Simulation summary

kesterite Cu2ZnSnSe4 (I-4), Mo substituting for Cu (site 1 of 2), 1 in 8 by PBEsol+DMFT → largest persistent d-electron local moment in the paramagnet 0.516 Bohr magnetons, max. d-shell μ_inst 1.684 Bohr magnetons
CaIr2Si (I41/amd), Pb substituting for Si, 1 in 8 by BEEF-vdW → density of states N(E) averaged over approximately EF ± 0.4 eV 0.470 states/eV per atom
Ca2Ir2In (P4/mbm) by DFT-PBEsol → density of states N(E) averaged over approximately EF ± 0.2 eV 0.275 states/eV per atom, G_Hill 38.89 GPa, E_Hill 102.1 GPa, C11 158.9 GPa, C12 105.1 GPa, C13 44.62 GPa
Y7Pd2Se2 (Imm2) by DFT-HSE06 → theoretical E_gap 0.0 eV
Pt3RhAl4 (Im-3m) by DFT-HSE06 (remark: doubtful: it includes the strain energy of another functional's geometry) → formation energy per atom -1.1 eV/atom
BaMgO2 (P4/nmm) by DFT-PBEsol → effective mass of electrons 0.51 m_e
Au4GeBi2 (P21/m), neutral Bi vacancy (next to 6 Au and 1 Ge), 28-atom cell, from the pure elements by DFT-HSE06 (remark: doubtful: it includes the strain energy of another functional's geometry) → E_form 0.6 eV
Cu4CoSnSiS7 (P1) by r2SCAN+rVV10 (remark: not the ground state; doubtful: it includes the strain energy of another functional's geometry) → formation energy per atom -0.6 eV/atom
zircon-type BiVO4, phosphorus dopant on an oxygen site, substituted fraction x = 1/24 by DFT-PBEsol → ΔE_sub 5.9 eV
MgPd2 (Pnma), (001)-oriented surface, thickness t = 16.2 Å by MGGAC → work function 4.1 eV
ordered MoS0.5SeTe0.5 (Cm), two-dimensional crystal, 1-layer by DFT (LDA) (remark: doubtful) → ionization potential (IP) 5.2 eV
Tl2Cu2HfS4 (C2/m), (010) surface, 3.7 Å film by DFT-r2SCAN → ionization potential (IP) 5.3 eV